DFT results

r²SCAN predicts that Zr3Ru2Zn [P4/mmm] has a partial DOS of Zr 4d states at EF per eV and Zr atom of 0.25, a partial DOS of Ru 4d states at EF per eV and Ru atom of 0.16 and a partial DOS of Zn 3d states at EF per eV and Zn atom of 0.006.
r²SCAN gives SmCo12B6 [R-3m] a partial DOS of Sm 5d states at EF per eV and Sm atom of 0.29, a partial DOS of Co 3d states at EF per eV and Co atom of 0.71 and a partial DOS of B 2p states at EF per eV and B atom of 0.16.
r²SCAN gives LaRuIn [Pnma] a partial DOS of La 5d states at EF per eV and La atom of 0.36, a partial DOS of La 4f states at EF per eV and La atom of 0.062, a partial DOS of Ru 4d states at EF per eV and Ru atom of 0.55, a partial DOS of In 5s states at EF per eV and In atom of 0.052 and a partial DOS of In 5p states at EF per eV and In atom of 0.28.
r²SCAN predicts that Ba2In3Sn4 [Cmce] has a partial DOS of Ba 5d states at EF per eV and Ba atom of 0.31, a partial DOS of In 5s states at EF per eV and In atom of 0.071, a partial DOS of In 5p states at EF per eV and In atom of 0.14, a partial DOS of Sn 5s states at EF per eV and Sn atom of 0.060 and a partial DOS of Sn 5p states at EF per eV and Sn atom of 0.53.
r²SCAN gives ScZr3Mo8 [R3m] a partial DOS of Sc 3d states at EF per eV and Sc atom of 0.43, a partial DOS of Zr 4d states at EF per eV and Zr atom of 0.49 and a partial DOS of Mo 4d states at EF per eV and Mo atom of 0.47.
r²SCAN gives Hf2Ni6Pt [C2/m] a partial DOS of Hf 5d states at EF per eV and Hf atom of 0.52, a partial DOS of Ni 3d states at EF per eV and Ni atom of 0.77 and a partial DOS of Pt 5d states at EF per eV and Pt atom of 0.34.
r²SCAN gives Ni8Sb [I4/mmm] a partial DOS of Ni 3d states at EF per eV and Ni atom of 1.09, a partial DOS of Sb 5s states at EF per eV and Sb atom of 0.096 and a partial DOS of Sb 5p states at EF per eV and Sb atom of 0.21.
r²SCAN gives Ba2Pd2Ag [Immm] a partial DOS of Ba 5d states at EF per eV and Ba atom of 0.47, a partial DOS of Pd 4d states at EF per eV and Pd atom of 0.12 and a partial DOS of Ag 4d states at EF per eV and Ag atom of 0.033.
r²SCAN+rVV10 gives Cu2HgSnTe2Se2 [C2] a partial DOS of Se 4p states at EF per eV and Se atom of 0.013.
r²SCAN gives Ca2HfPt7P3 [I-4m2] a partial DOS of Ca 3d states at EF per eV and Ca atom of 0.16, a partial DOS of Hf 5d states at EF per eV and Hf atom of 0.18, a partial DOS of Pt 5d states at EF per eV and Pt atom of 0.30 and a partial DOS of P 3p states at EF per eV and P atom of 0.30.
r²SCAN+rVV10 predicts that ordered HgSe0.5S0.5 [P3m1] has a partial DOS of Hg 5d states at EF per eV and Hg atom of 0.002, a partial DOS of Se 4p states at EF per eV and Se atom of 0.020 and a partial DOS of S 3p states at EF per eV and S atom of 0.007.
r²SCAN predicts that PdAuAl [Cmcm] has a partial DOS of Pd 4d states at EF per eV and Pd atom of 0.19, a partial DOS of Au 5d states at EF per eV and Au atom of 0.073 and a partial DOS of Al 3p states at EF per eV and Al atom of 0.28.
r²SCAN predicts that Ni5Rh5Ir2 [C2/m] has a partial DOS of Ni 3d states at EF per eV and Ni atom of 1.20, a partial DOS of Rh 4d states at EF per eV and Rh atom of 1.27 and a partial DOS of Ir 5d states at EF per eV and Ir atom of 1.32.
r²SCAN predicts that Ag3Zn5 [Cmmm] has a partial DOS of Ag 4d states at EF per eV and Ag atom of 0.031 and a partial DOS of Zn 3d states at EF per eV and Zn atom of 0.004.
r²SCAN gives Y3N2S [P-3m1] a partial DOS of Y 4d states at EF per eV and Y atom of 0.31, a partial DOS of N 2p states at EF per eV and N atom of 0.033 and a partial DOS of S 3p states at EF per eV and S atom of 0.038.
r²SCAN predicts that FeHf4S8 [C2/m] has a partial DOS of Fe 3d states at EF per eV and Fe atom of 0.56, a partial DOS of Hf 5d states at EF per eV and Hf atom of 0.62 and a partial DOS of S 3p states at EF per eV and S atom of 0.082.
r²SCAN gives Sc4GaAsTe2 [P2/m] a partial DOS of Sc 3d states at EF per eV and Sc atom of 0.38, a partial DOS of Ga 4s states at EF per eV and Ga atom of 0.001, a partial DOS of Ga 4p states at EF per eV and Ga atom of 0.39, a partial DOS of As 4s states at EF per eV and As atom of 0.001, a partial DOS of As 4p states at EF per eV and As atom of 0.034 and a partial DOS of Te 5s states at EF per eV and Te atom of 0.001.
r²SCAN gives HfZr3Al8 [R3m] a partial DOS of Hf 5d states at EF per eV and Hf atom of 0.46, a partial DOS of Zr 4d states at EF per eV and Zr atom of 0.53 and a partial DOS of Al 3p states at EF per eV and Al atom of 0.023.
r²SCAN predicts that ScMgPdAg [F-43m] has a partial DOS of Sc 3d states at EF per eV and Sc atom of 1.23, a partial DOS of Pd 4d states at EF per eV and Pd atom of 0.17 and a partial DOS of Ag 4d states at EF per eV and Ag atom of 0.051.
r²SCAN+rVV10 gives Rb2Zn5Sb4 [Cmcm] a partial DOS of Zn 3d states at EF per eV and Zn atom of 0.001, a partial DOS of Sb 5s states at EF per eV and Sb atom of 0.001 and a partial DOS of Sb 5p states at EF per eV and Sb atom of 0.047.
r²SCAN predicts that CaZrTiIr2 [I-4m2] has a partial DOS of Ca 3d states at EF per eV and Ca atom of 0.38, a partial DOS of Zr 4d states at EF per eV and Zr atom of 0.93, a partial DOS of Ti 3d states at EF per eV and Ti atom of 1.31 and a partial DOS of Ir 5d states at EF per eV and Ir atom of 0.20.
r²SCAN predicts that TaFeIr2 [P4/mmm] has a partial DOS of Ta 5d states at EF per eV and Ta atom of 0.31, a partial DOS of Fe 3d states at EF per eV and Fe atom of 0.43 and a partial DOS of Ir 5d states at EF per eV and Ir atom of 0.29.
r²SCAN predicts that Ni3S2 (nickel subsulphide) [R32] has a partial DOS of Ni 3d states at EF per eV and Ni atom of 0.48 and a partial DOS of S 3p states at EF per eV and S atom of 0.21.
r²SCAN predicts that TiMo3As4 [Pm] has a partial DOS of Ti 3d states at EF per eV and Ti atom of 1.00, a partial DOS of Mo 4d states at EF per eV and Mo atom of 1.01, a partial DOS of As 4s states at EF per eV and As atom of 0.015 and a partial DOS of As 4p states at EF per eV and As atom of 0.15.